First-principles data

B3 zinc oxide by DD-RSH-CAM with spin-orbit coupling => calculated difference between the lowest direct and fundamental band gaps (E<sub>dir</sub> − E<sub>g</sub>) in DD-RSH-CAM 0.00 eV
coesite (SiO2) (C2/c) by DD-RSH-CAM => calculated difference between the lowest direct and fundamental band gaps (E<sub>dir</sub> − E<sub>g</sub>) in DD-RSH-CAM 0.20 eV
alpha-strontium aluminate by DD-RSH-CAM with spin-orbit coupling => calculated difference between the lowest direct and fundamental band gaps (E<sub>dir</sub> − E<sub>g</sub>) in DD-RSH-CAM 0.08 eV
SrTiN<sub>2</sub> (P4/nmm) by DD-RSH-CAM with spin-orbit coupling => calculated difference between the lowest direct and fundamental band gaps (E<sub>dir</sub> − E<sub>g</sub>) in DD-RSH-CAM 0.02 eV
willemite (zinc silicate) by DD-RSH-CAM with spin-orbit coupling => calculated difference between the lowest direct and fundamental band gaps (E<sub>dir</sub> − E<sub>g</sub>) in DD-RSH-CAM 0.00 eV
scheelite-type yttrium orthovanadate (I4<sub>1</sub>/a) by DD-RSH-CAM with spin-orbit coupling => calculated difference between the lowest direct and fundamental band gaps (E<sub>dir</sub> − E<sub>g</sub>) in DD-RSH-CAM 0.00 eV
Sc<sub>2</sub>Zr<sub>5</sub>O<sub>13</sub> (R3) by DD-RSH-CAM with spin-orbit coupling => calculated difference between the lowest direct and fundamental band gaps (E<sub>dir</sub> − E<sub>g</sub>) in DD-RSH-CAM 0.01 eV
MgGeAs2 (I-42d) by DD-RSH-CAM with spin-orbit coupling => calculated difference between the lowest direct and fundamental band gaps (E<sub>dir</sub> − E<sub>g</sub>) in DD-RSH-CAM 0.00 eV
La<sub>3</sub>ScO<sub>6</sub> (Ia-3) by DD-RSH-CAM with spin-orbit coupling => calculated difference between the lowest direct and fundamental band gaps (E<sub>dir</sub> − E<sub>g</sub>) in DD-RSH-CAM 0.17 eV
SrSn<sub>3</sub>S<sub>4</sub> (Pm) by DD-RSH-CAM with spin-orbit coupling => calculated difference between the lowest direct and fundamental band gaps (E<sub>dir</sub> − E<sub>g</sub>) in DD-RSH-CAM 0.09 eV
Cs<sub>2</sub>SiS<sub>3</sub> (C2/m) by DD-RSH-CAM with spin-orbit coupling => calculated difference between the lowest direct and fundamental band gaps (E<sub>dir</sub> − E<sub>g</sub>) in DD-RSH-CAM 0.04 eV
CdGaSbSe (Pca2<sub>1</sub>) by DD-RSH-CAM with spin-orbit coupling => calculated difference between the lowest direct and fundamental band gaps (E<sub>dir</sub> − E<sub>g</sub>) in DD-RSH-CAM 0.00 eV
Ca<sub>2</sub>In<sub>2</sub>S<sub>5</sub> (P-3m1) by DD-RSH-CAM with spin-orbit coupling => calculated difference between the lowest direct and fundamental band gaps (E<sub>dir</sub> − E<sub>g</sub>) in DD-RSH-CAM 0.00 eV
Ga<sub>2</sub>AlN<sub>3</sub> (Cmc2<sub>1</sub>) by DD-RSH-CAM with spin-orbit coupling => calculated difference between the lowest direct and fundamental band gaps (E<sub>dir</sub> − E<sub>g</sub>) in DD-RSH-CAM 0.00 eV
BaZn<sub>2</sub>O<sub>3</sub> (Immm) by DD-RSH-CAM with spin-orbit coupling => calculated difference between the lowest direct and fundamental band gaps (E<sub>dir</sub> − E<sub>g</sub>) in DD-RSH-CAM 0.51 eV
Na<sub>3</sub>Ca<sub>3</sub>AlP<sub>4</sub> (P6<sub>3</sub>mc) by DD-RSH-CAM => calculated difference between the lowest direct and fundamental band gaps (E<sub>dir</sub> − E<sub>g</sub>) in DD-RSH-CAM 0.00 eV